Computed values

Within HSE06@PBE, thallium chloride [Cmcm, #63] is found to have a calculated band gap of 2.91 eV. In the lab, TlCl (CsCl structure, Pm-3m) shows a band gap of 3.25 eV (4.2 K, indirect, X6+ to R6-).